Relaxed structures from a DFT study of these cases:
- tricarbonyl(trimethylenemethane)ruthenium adsorbed on Ru(0001), with a full layer of H in fcc hollows
- the reaction Ru(tmm)(CO)3 → Ru(tmm)(CO)2* + CO* (Ru(tmm)(CO)3 = tricarbonyl(trimethylenemethane)ruthenium) on Ru(0001), with a full layer of H in fcc hollows
- the reaction Ru(tmm)(CO)3 → Ru(CO)3* + tmm* (Ru(tmm)(CO)3 = tricarbonyl(trimethylenemethane)ruthenium) on Ru(0001), with a full layer of H in fcc hollows
- the reaction Ru(tmm)(CO)3 → C7H5O3Ru* + H* (by C-H scission; Ru(tmm)(CO)3 = tricarbonyl(trimethylenemethane)ruthenium) on Ru(0001), with a full layer of H in fcc hollows

They can include metastable forms and reference structures, such as a clean host or a free molecule. Learned potentials proposed many of the starting structures, and made any amorphous part.

A slab (C7H22O3Ru65), relaxed in r2SCAN+rVV10 with the first 32 atoms held:
97
Lattice="10.788 0 0 -5.394 9.3427 0 0 0 27.5" pbc="T T F"
Ru 0 1.557 6
Ru 2.697 1.557 6
Ru 5.394 1.557 6
Ru 8.091 1.557 6
Ru -1.348 3.893 6
Ru 1.348 3.893 6
Ru 4.045 3.893 6
Ru 6.743 3.893 6
Ru -2.697 6.228 6
Ru 0 6.228 6
Ru 2.697 6.228 6
Ru 5.394 6.228 6
Ru -4.045 8.564 6
Ru -1.348 8.564 6
Ru 1.348 8.564 6
Ru 4.045 8.564 6
Ru 1.348 0.779 8.126
Ru 4.045 0.779 8.126
Ru 6.743 0.779 8.126
Ru 9.44 0.779 8.126
Ru 0 3.114 8.126
Ru 2.697 3.114 8.126
Ru 5.394 3.114 8.126
Ru 8.091 3.114 8.126
Ru -1.348 5.45 8.126
Ru 1.348 5.45 8.126
Ru 4.045 5.45 8.126
Ru 6.743 5.45 8.126
Ru -2.697 7.786 8.126
Ru 0 7.786 8.126
Ru 2.697 7.786 8.126
Ru 5.394 7.786 8.126
Ru -0.003 1.559 10.235
Ru 2.694 1.56 10.234
Ru 5.391 1.559 10.235
Ru 8.088 1.559 10.237
Ru -1.352 3.895 10.235
Ru 1.346 3.895 10.234
Ru 4.042 3.895 10.234
Ru 6.739 3.895 10.235
Ru -2.7 6.231 10.236
Ru -0.003 6.23 10.234
Ru 2.694 6.23 10.234
Ru 5.39 6.23 10.234
Ru -4.049 8.566 10.236
Ru -1.352 8.566 10.236
Ru 1.345 8.566 10.235
Ru 4.042 8.566 10.235
Ru 1.346 0.78 12.344
Ru 4.044 0.78 12.344
Ru 6.739 0.779 12.342
Ru 9.439 0.779 12.342
Ru -0.002 3.116 12.344
Ru 2.695 3.116 12.344
Ru 5.392 3.116 12.344
Ru 8.089 3.117 12.342
Ru -1.351 5.451 12.344
Ru 1.347 5.451 12.343
Ru 4.043 5.451 12.344
Ru 6.74 5.451 12.344
Ru -2.699 7.787 12.344
Ru -0.002 7.787 12.344
Ru 2.695 7.787 12.344
Ru 5.392 7.787 12.344
H 2.695 0.003 13.379
H -1.34 2.343 13.364
H 1.343 2.337 13.38
H 4.047 2.336 13.38
H 6.73 2.344 13.364
H -2.699 4.684 13.377
H -0.005 4.67 13.38
H 2.695 4.673 13.379
H 5.393 4.67 13.38
H -1.349 7.008 13.379
H 1.347 7.012 13.38
H 4.041 7.011 13.38
H 6.739 7.008 13.379
H -5.387 9.339 13.377
H -0.012 9.339 13.377
H 2.695 9.331 13.364
C 8.089 1.554 15.804
H -0.544 1.374 16.002
H 5.935 1.37 16.003
H -1.781 3.511 16.004
H 7.168 3.51 16.005
H 1.462 9.121 16.002
H 3.932 9.123 16
C 6.882 0.855 16.118
C 9.298 0.858 16.117
C 8.088 2.949 16.119
Ru 8.09 1.552 17.881
C -1.268 2.379 18.847
C 2.694 9.243 18.846
C 6.662 2.377 18.85
O -0.395 2.885 19.383
O 5.786 2.88 19.386
O 2.695 8.233 19.381

A slab (C7H22O3Ru65), relaxed in r2SCAN+rVV10 with the first 32 atoms held:
97
Lattice="10.788 0 0 -5.394 9.3427 0 0 0 27.5" pbc="T T F"
Ru 0 1.557 6
Ru 2.697 1.557 6
Ru 5.394 1.557 6
Ru 8.091 1.557 6
Ru -1.348 3.893 6
Ru 1.348 3.893 6
Ru 4.045 3.893 6
Ru 6.743 3.893 6
Ru -2.697 6.228 6
Ru 0 6.228 6
Ru 2.697 6.228 6
Ru 5.394 6.228 6
Ru -4.045 8.564 6
Ru -1.348 8.564 6
Ru 1.348 8.564 6
Ru 4.045 8.564 6
Ru 1.348 0.779 8.126
Ru 4.045 0.779 8.126
Ru 6.743 0.779 8.126
Ru 9.44 0.779 8.126
Ru 0 3.114 8.126
Ru 2.697 3.114 8.126
Ru 5.394 3.114 8.126
Ru 8.091 3.114 8.126
Ru -1.348 5.45 8.126
Ru 1.348 5.45 8.126
Ru 4.045 5.45 8.126
Ru 6.743 5.45 8.126
Ru -2.697 7.786 8.126
Ru 0 7.786 8.126
Ru 2.697 7.786 8.126
Ru 5.394 7.786 8.126
Ru -0.004 1.559 10.237
Ru 2.694 1.559 10.234
Ru 5.391 1.56 10.235
Ru 8.088 1.559 10.236
Ru -1.352 3.895 10.235
Ru 1.345 3.894 10.233
Ru 4.042 3.895 10.236
Ru 6.739 3.895 10.235
Ru -2.7 6.231 10.236
Ru -0.004 6.231 10.235
Ru 2.694 6.231 10.234
Ru 5.391 6.23 10.233
Ru -4.049 8.567 10.234
Ru -1.352 8.566 10.237
Ru 1.345 8.566 10.235
Ru 4.042 8.567 10.235
Ru 1.347 0.78 12.343
Ru 4.042 0.781 12.343
Ru 6.741 0.78 12.346
Ru 9.436 0.78 12.342
Ru -0.003 3.116 12.345
Ru 2.694 3.114 12.343
Ru 5.392 3.116 12.346
Ru 8.089 3.115 12.343
Ru -1.351 5.453 12.344
Ru 1.344 5.451 12.342
Ru 4.045 5.451 12.339
Ru 6.739 5.451 12.343
Ru -2.698 7.788 12.345
Ru -0.003 7.787 12.342
Ru 2.695 7.788 12.345
Ru 5.392 7.788 12.343
H 2.696 0.001 13.381
H 5.392 0.011 13.375
H -1.35 2.347 13.375
H 1.343 2.335 13.38
H 4.043 2.341 13.381
H 6.742 2.335 13.381
H -0.001 4.678 13.382
H 2.688 4.67 13.368
H 5.394 4.67 13.377
H 8.088 4.674 13.378
H -1.358 7.006 13.378
H 1.358 6.998 13.369
H 4.043 7.02 13.369
H 6.737 7.008 13.378
H -5.388 9.337 13.372
H 2.683 9.339 13.38
H 3.461 5.429 15.564
H 5.016 6.41 15.598
O 9.737 0.761 15.894
O 0.353 7.655 15.916
C 4.132 6.069 16.126
C 1.393 7.681 16.395
C 3.851 9.2 16.398
Ru 3.087 7.688 17.285
C 4.186 5.937 17.547
H 2.241 4.985 17.66
H 5.879 7.28 17.728
C 2.938 5.634 18.175
C 4.98 6.922 18.213
C 2.47 8.649 18.816
H 2.886 5.63 19.257
H 4.976 6.952 19.296
O 2.122 9.198 19.758

A slab (C7H22O3Ru65), relaxed in r2SCAN+rVV10 with the first 32 atoms held:
97
Lattice="10.788 0 0 -5.394 9.3427 0 0 0 27.5" pbc="T T F"
Ru 0 1.557 6
Ru 2.697 1.557 6
Ru 5.394 1.557 6
Ru 8.091 1.557 6
Ru -1.348 3.893 6
Ru 1.348 3.893 6
Ru 4.045 3.893 6
Ru 6.743 3.893 6
Ru -2.697 6.228 6
Ru 0 6.228 6
Ru 2.697 6.228 6
Ru 5.394 6.228 6
Ru -4.045 8.564 6
Ru -1.348 8.564 6
Ru 1.348 8.564 6
Ru 4.045 8.564 6
Ru 1.348 0.779 8.126
Ru 4.045 0.779 8.126
Ru 6.743 0.779 8.126
Ru 9.44 0.779 8.126
Ru 0 3.114 8.126
Ru 2.697 3.114 8.126
Ru 5.394 3.114 8.126
Ru 8.091 3.114 8.126
Ru -1.348 5.45 8.126
Ru 1.348 5.45 8.126
Ru 4.045 5.45 8.126
Ru 6.743 5.45 8.126
Ru -2.697 7.786 8.126
Ru 0 7.786 8.126
Ru 2.697 7.786 8.126
Ru 5.394 7.786 8.126
Ru -0.003 1.56 10.235
Ru 2.694 1.56 10.234
Ru 5.391 1.559 10.235
Ru 8.088 1.559 10.235
Ru -1.352 3.895 10.236
Ru 1.345 3.895 10.235
Ru 4.042 3.895 10.236
Ru 6.738 3.895 10.234
Ru -2.7 6.23 10.236
Ru -0.003 6.231 10.236
Ru 2.694 6.23 10.234
Ru 5.39 6.23 10.234
Ru -4.049 8.566 10.236
Ru -1.352 8.566 10.236
Ru 1.345 8.566 10.236
Ru 4.042 8.566 10.235
Ru 1.347 0.781 12.342
Ru 4.043 0.781 12.344
Ru 6.74 0.78 12.344
Ru 9.437 0.781 12.337
Ru -0.002 3.116 12.344
Ru 2.694 3.115 12.344
Ru 5.393 3.115 12.344
Ru 8.089 3.115 12.344
Ru -1.351 5.451 12.344
Ru 1.347 5.451 12.344
Ru 4.043 5.453 12.344
Ru 6.74 5.452 12.344
Ru -2.7 7.787 12.345
Ru -0.002 7.787 12.344
Ru 2.695 7.787 12.343
Ru 5.392 7.787 12.343
H 0.01 0.001 13.359
H 2.692 0.002 13.38
H 5.391 0.002 13.38
H 1.346 2.337 13.377
H 4.043 2.338 13.379
H 6.743 2.337 13.38
H 9.432 2.347 13.369
H -0.002 4.673 13.379
H 2.696 4.671 13.379
H 5.39 4.674 13.379
H 8.089 4.67 13.379
H -4.046 7.008 13.379
H -1.351 7.009 13.38
H 1.347 7.011 13.38
H 4.039 7.01 13.378
H 2.688 9.335 13.367
C 9.664 0.559 15.878
H 0.847 1.455 16.028
H -0.553 2.647 16.05
H 7.58 0.007 16.132
H 7.909 1.816 16.108
H 4.068 7.752 16.104
H 5.799 8.371 16.057
C 8.3 0.812 16.225
C -0.214 1.624 16.168
C 4.747 8.592 16.197
Ru 9.712 0.577 17.955
C 0.574 0.299 18.882
C 9.169 2.137 18.92
C 3.28 8.662 18.957
O 1.585 0.131 19.389
O 8.836 3.092 19.452
O 2.646 7.89 19.512

A slab (C7H22O3Ru65), relaxed in r2SCAN+rVV10 with the first 32 atoms held:
97
Lattice="10.788 0 0 -5.394 9.3427 0 0 0 27.5" pbc="T T F"
Ru 0 1.557 6
Ru 2.697 1.557 6
Ru 5.394 1.557 6
Ru 8.091 1.557 6
Ru -1.348 3.893 6
Ru 1.348 3.893 6
Ru 4.045 3.893 6
Ru 6.743 3.893 6
Ru -2.697 6.228 6
Ru 0 6.228 6
Ru 2.697 6.228 6
Ru 5.394 6.228 6
Ru -4.045 8.564 6
Ru -1.348 8.564 6
Ru 1.348 8.564 6
Ru 4.045 8.564 6
Ru 1.348 0.779 8.126
Ru 4.045 0.779 8.126
Ru 6.743 0.779 8.126
Ru 9.44 0.779 8.126
Ru 0 3.114 8.126
Ru 2.697 3.114 8.126
Ru 5.394 3.114 8.126
Ru 8.091 3.114 8.126
Ru -1.348 5.45 8.126
Ru 1.348 5.45 8.126
Ru 4.045 5.45 8.126
Ru 6.743 5.45 8.126
Ru -2.697 7.786 8.126
Ru 0 7.786 8.126
Ru 2.697 7.786 8.126
Ru 5.394 7.786 8.126
Ru -0.003 1.56 10.234
Ru 2.694 1.56 10.236
Ru 5.391 1.56 10.233
Ru 8.088 1.56 10.236
Ru -1.352 3.895 10.236
Ru 1.346 3.895 10.236
Ru 4.042 3.895 10.236
Ru 6.74 3.894 10.236
Ru -2.701 6.23 10.232
Ru -0.003 6.231 10.236
Ru 2.694 6.231 10.233
Ru 5.391 6.23 10.235
Ru -4.049 8.567 10.234
Ru -1.351 8.566 10.235
Ru 1.345 8.566 10.236
Ru 4.043 8.566 10.235
Ru 1.343 0.783 12.343
Ru 4.046 0.781 12.343
Ru 6.739 0.781 12.343
Ru 9.439 0.782 12.342
Ru -0.003 3.114 12.341
Ru 2.694 3.116 12.347
Ru 5.392 3.114 12.344
Ru 8.09 3.115 12.347
Ru -1.352 5.453 12.343
Ru 1.348 5.453 12.343
Ru 4.042 5.453 12.344
Ru 6.741 5.452 12.344
Ru -2.699 7.784 12.341
Ru -0.001 7.787 12.346
Ru 2.694 7.785 12.341
Ru 5.392 7.787 12.343
H 2.7 -0.001 13.359
H 5.393 0.001 13.382
H 8.085 0.005 13.361
H 1.352 2.338 13.379
H 4.042 2.335 13.381
H 6.744 2.336 13.382
H 9.432 2.335 13.382
H -0.004 4.684 13.363
H 2.693 4.671 13.381
H 5.392 4.673 13.376
H 8.089 4.67 13.38
H -1.35 7.009 13.38
H 1.345 7.008 13.38
H 4.048 7.013 13.381
H 6.739 7.01 13.378
H 5.389 9.34 13.377
H 2.413 0.718 15.628
H -3.956 8.503 15.639
O 0.223 3.757 15.898
O 3.095 9.178 16.003
C 1.776 0.037 16.179
C 0.176 2.742 16.426
C 9.41 0.315 16.482
Ru 0.154 1.068 17.35
C -3.486 9.313 17.601
H 2.855 1.918 17.726
H 5.969 7.613 17.771
C 2.209 1.215 18.237
C -4.467 8.512 18.263
C -0.796 1.696 18.883
H 2.211 1.262 19.319
H -4.494 8.507 19.345
O 9.451 2.056 19.825

A slab (C7H22O3Ru65), relaxed in r2SCAN+rVV10 with the first 32 atoms held:
97
Lattice="10.788 0 0 -5.394 9.3427 0 0 0 27.5" pbc="T T F"
Ru 0 1.557 6
Ru 2.697 1.557 6
Ru 5.394 1.557 6
Ru 8.091 1.557 6
Ru -1.348 3.893 6
Ru 1.348 3.893 6
Ru 4.045 3.893 6
Ru 6.743 3.893 6
Ru -2.697 6.228 6
Ru 0 6.228 6
Ru 2.697 6.228 6
Ru 5.394 6.228 6
Ru -4.045 8.564 6
Ru -1.348 8.564 6
Ru 1.348 8.564 6
Ru 4.045 8.564 6
Ru 1.348 0.779 8.126
Ru 4.045 0.779 8.126
Ru 6.743 0.779 8.126
Ru 9.44 0.779 8.126
Ru 0 3.114 8.126
Ru 2.697 3.114 8.126
Ru 5.394 3.114 8.126
Ru 8.091 3.114 8.126
Ru -1.348 5.45 8.126
Ru 1.348 5.45 8.126
Ru 4.045 5.45 8.126
Ru 6.743 5.45 8.126
Ru -2.697 7.786 8.126
Ru 0 7.786 8.126
Ru 2.697 7.786 8.126
Ru 5.394 7.786 8.126
Ru -0.004 1.559 10.236
Ru 2.694 1.559 10.236
Ru 5.391 1.559 10.235
Ru 8.088 1.559 10.236
Ru -1.352 3.895 10.233
Ru 1.346 3.895 10.235
Ru 4.043 3.895 10.233
Ru 6.739 3.895 10.235
Ru -2.701 6.231 10.235
Ru -0.003 6.231 10.235
Ru 2.694 6.231 10.235
Ru 5.391 6.23 10.235
Ru -4.049 8.566 10.233
Ru -1.352 8.566 10.235
Ru 1.345 8.566 10.236
Ru 4.042 8.566 10.236
Ru 1.346 0.777 12.341
Ru 4.043 0.78 12.344
Ru 6.74 0.78 12.344
Ru 9.438 0.78 12.345
Ru -0.005 3.117 12.34
Ru 2.697 3.117 12.339
Ru 5.391 3.116 12.344
Ru 8.09 3.116 12.345
Ru -1.35 5.45 12.344
Ru 1.347 5.452 12.344
Ru 4.043 5.45 12.345
Ru 6.74 5.451 12.344
Ru -2.7 7.788 12.344
Ru -0.002 7.787 12.344
Ru 2.695 7.787 12.344
Ru 5.393 7.788 12.344
H 1.342 2.335 13.344
H 2.701 0.004 13.38
H 5.39 0.002 13.38
H 8.09 0.002 13.379
H 10.78 0 13.378
H 4.05 2.33 13.373
H 6.74 2.34 13.378
H 9.436 2.333 13.381
H -2.698 4.672 13.38
H -0.001 4.679 13.374
H 2.692 4.681 13.377
H 5.389 4.672 13.381
H -4.047 7.01 13.38
H -1.352 7.007 13.378
H 1.345 7.008 13.38
H 4.045 7.007 13.378
C 1.567 2.639 15.871
H 3.302 3.934 16.04
H 1.826 0.494 16.088
H 0.08 1.074 16.099
H 3.67 2.132 16.052
H -0.417 3.492 16.086
H 0.958 4.713 16.058
C 1.131 1.318 16.203
C 2.937 2.922 16.167
C 0.645 3.684 16.189
Ru 1.591 2.657 17.948
C 2.7 1.432 18.911
C -0.016 2.334 18.933
C 2.12 4.234 18.892
O 3.375 0.677 19.44
O 2.446 5.198 19.413
O -0.999 2.136 19.483

A slab (C7H22O3Ru65), relaxed in r2SCAN+rVV10 with the first 32 atoms held:
97
Lattice="10.788 0 0 -5.394 9.3427 0 0 0 27.5" pbc="T T F"
Ru 0 1.557 6
Ru 2.697 1.557 6
Ru 5.394 1.557 6
Ru 8.091 1.557 6
Ru -1.348 3.893 6
Ru 1.348 3.893 6
Ru 4.045 3.893 6
Ru 6.743 3.893 6
Ru -2.697 6.228 6
Ru 0 6.228 6
Ru 2.697 6.228 6
Ru 5.394 6.228 6
Ru -4.045 8.564 6
Ru -1.348 8.564 6
Ru 1.348 8.564 6
Ru 4.045 8.564 6
Ru 1.348 0.779 8.126
Ru 4.045 0.779 8.126
Ru 6.743 0.779 8.126
Ru 9.44 0.779 8.126
Ru 0 3.114 8.126
Ru 2.697 3.114 8.126
Ru 5.394 3.114 8.126
Ru 8.091 3.114 8.126
Ru -1.348 5.45 8.126
Ru 1.348 5.45 8.126
Ru 4.045 5.45 8.126
Ru 6.743 5.45 8.126
Ru -2.697 7.786 8.126
Ru 0 7.786 8.126
Ru 2.697 7.786 8.126
Ru 5.394 7.786 8.126
Ru -0.004 1.56 10.235
Ru 2.693 1.559 10.234
Ru 5.391 1.559 10.236
Ru 8.088 1.559 10.236
Ru -1.351 3.895 10.236
Ru 1.345 3.895 10.237
Ru 4.042 3.894 10.234
Ru 6.739 3.895 10.237
Ru -2.7 6.231 10.236
Ru -0.003 6.23 10.234
Ru 2.693 6.231 10.233
Ru 5.391 6.231 10.234
Ru -4.049 8.567 10.234
Ru -1.352 8.566 10.236
Ru 1.346 8.566 10.234
Ru 4.042 8.566 10.236
Ru 1.347 0.78 12.344
Ru 4.043 0.781 12.343
Ru 6.741 0.78 12.341
Ru 9.436 0.781 12.346
Ru -0.003 3.116 12.345
Ru 2.696 3.114 12.344
Ru 5.391 3.115 12.345
Ru 8.088 3.116 12.345
Ru -1.351 5.451 12.341
Ru 1.344 5.453 12.343
Ru 4.045 5.45 12.339
Ru 6.74 5.452 12.345
Ru -2.7 7.787 12.344
Ru -0.001 7.787 12.343
Ru 2.692 7.788 12.344
Ru 5.394 7.787 12.343
H 2.695 0.001 13.38
H 10.785 0 13.378
H 1.347 2.338 13.379
H 4.046 2.336 13.382
H 6.739 2.345 13.376
H 9.437 2.338 13.382
H 0.006 4.67 13.378
H 2.694 4.67 13.368
H 5.392 4.673 13.38
H 8.082 4.672 13.377
H -4.047 7.008 13.381
H -1.35 7.021 13.37
H 1.343 7.01 13.383
H 4.047 7.01 13.364
H -0.013 9.337 13.368
H 2.701 9.338 13.378
H 2.469 5.407 15.648
H 3.359 7.013 15.628
O 6.394 0.618 15.877
O -1.258 5.819 15.918
C 2.751 6.307 16.18
C -0.396 6.387 16.414
C 0.999 8.934 16.385
Ru 1.055 7.258 17.306
C 2.86 6.264 17.604
H 3.696 8.262 17.723
H 1.616 4.496 17.773
C 3.079 7.531 18.231
C 1.911 5.418 18.258
C 0.036 7.841 18.812
H 1.865 5.425 19.34
H 3.061 7.589 19.312
O -0.545 8.174 19.74
